First-principles data

crystal, symmetry, system, theory, remark, result, measured
γ-InSe, R3m, +2% uniaxial strain along [1-100], r2SCAN+D3(BJ), -, E_strain 2.142 meV per atom; uniaxial normal stress (compression negative) 1.186 GPa, -
MnAl, Pm-3m, +1.5% uniaxial strain along [111], WC, -, atomic volume 12.5 Å^3/atom, -
WSe2, P-6m2, -, GFN1-xTB (tight binding), doubtful: it relaxed to a cell whose proportions differ from the given one's by over 8%, electron effective mass 0.69 m₀, -
Ga2Al3NP4, R3m, on the lattice of Ga2Al3NAs4, DFT-HSE06, -, calculated VBM–CBM gap 0.80 eV, -
R-13, No. 36, under an applied pressure of 3 GPa, DFT (LDA), doubtful, electron effective mass 2.91 m₀, -
NiZr3Ge2Si2, No. 25, under an applied pressure of 5 GPa, DFT-r2SCAN, -, atomic volume 16.6 Å^3/atom, -
Sn3TiS2Se4Te2, No. 156, -, HSE12s, -, calculated VBM–CBM gap 0.00 eV, -
Co-Ni-Cu compound CoNi3Cu4, No. 99, -, MACE-MPA-0 (machine-learned potential), -, ΔHf 0.02 eV per atom, -
Cd5MgSe4Te2, P3m1, +0.8% uniaxial strain along [11-20], DFT-HSE06, -, calculated direct band gap 1.046 eV; E_strain 0.226 meV per atom; uniaxial normal stress (compression negative) 0.348 GPa, -
zirconium ruthenium silicide (ZrRuSi), No. 189, +4.5% [11-20] uniaxial strain, LAK, "doubtful: the k-mesh, or the interpolation on it, may be too coarse", reflectance at 589 nm 52.40 %; index of refraction n for 589 nm light 4.233; imaginary part of the refractive index at 589 nm 2.861, -
Au8Ag, I4/mmm, -, DFT-r2SCAN, -, cell parameter a 8.759 Å; unit cell dimension c 4.113 Å; ρ 17.72 g/cm³; mean distance to the closest neighbouring atom 2.909 Å, -
Nb-Cr compound Nb6Cr, No. 12, +3% biaxial strain parallel to (010), DFT-r2SCAN, -, calculated VBM–CBM gap 0.00 eV, -
Cd3Pb2SeTe4, No. 107, -, SG4, doubtful: it includes the strain energy of another functional's geometry, ΔHf -0.27 eV per atom, -
CdHgSSe, P3m1, -, DFT-HSE06, -, electron effective mass 0.08 m₀, -
indium sesquioxide, No. 36, +3% biaxial strain parallel to (001), DFT (LDA), -, electron effective mass 0.25 m₀, unstrained In2O3 (Ia-3): electron mass = 0.3 m_e (density-of-states)
Rb4K8SbAsBi2, No. 44, under an applied pressure of 4 GPa, DFT-PBEsol, -, ρ 3.819 g/cm³; mean distance to the closest neighbouring atom 3.255 Å; shortest bond length from As to its first coordination sphere 3.195 Å; maximum first-shell bond length around arsenic 3.245 Å; volume change -21.85 %, -
C19H15NO6S4, No. 2, under an applied pressure of 0.5 GPa, rVV10, without LO-TO splitting, highest-frequency Γ mode without LO–TO splitting 3130 1/cm, -
FeSn2, I4/mcm, -1.6% biaxial strain in the (001) plane, WC, -, net magnetic moment μ 0.46 μB/atom, -
HgPb3Se2Te2, No. 38, -, DFT-HSE06, -, calculated direct band gap 0.748 eV; median ħω of optical transitions 3.108 eV, -
magnesium mercury sulfide (MgHg4S5), No. 186, -, DFT-HSE06, -, ρ 6.455 g/cm³; mean distance to the closest neighbouring atom 2.532 Å; cell parameter a 4.164 Å; unit cell dimension c 33.82 Å, -
Ga5N4P, No. 160, -, DFT-HSE06, -, density of electronic states g(E) within roughly 0.2 eV on either side of the Fermi level 0.033 states/eV per atom, -
WNbSi3C5, P3m1, -, PET-OMat-S (machine-learned potential), -, ΔHf 0.13 eV per atom, -
manganese aluminum germanide (MnAl2Ge), No. 63, "ε_biax = +3% in the (010) plane, all other strains zero", PET-OMat-S (machine-learned potential), -, E_strain 20.36 meV per atom; average of the two in-plane principal stresses (tension taken as positive) 6.811 GPa, -
C30H18, No. 15, under an applied pressure of 4 GPa, HSE06+D3, -, calculated VBM–CBM gap 1.50 eV, -